crystal  system  theory  remark  result
α-cristobalite SiO$_2$(101) with a single-silanol density of 4.9 nm⁻²  band of the skeletal bend at N bonded to two C and Hf (mixed with the skeletal bend at Hf bonded to N and four O; one mode per cell) at the reacting site before the step O-Hf(NEtMe)(OH)2* + H2O → O-Hf(OH)3* + HNEtMe (earlier: Hf(NEtMe)4 binds at O-H and loses NEtMe as HNEtMe, then H2O replaces the grafted group's NEtMe with OH, releasing HNEtMe (twice)), computational cell 1.6 nm² in area  DFT (PBEsol)  not checked against measurements; rough, from few k-points  per-cell infrared absorption intensity summed over x and y in the surface plane 16 km/mol
clean Mo(110) surface  band of the rock of CH3 bonded to N (the highest in wavenumber of 4 such; one mode per cell) at the reacting site before the step NMe2* → NMe* + CH3* (earlier: NMe2 is adsorbed alone), computational cell 1.1 nm² in area  r2SCAN+rVV10  not checked against measurements  per-cell infrared absorption intensity for light polarized normal to the surface 5.9 km/mol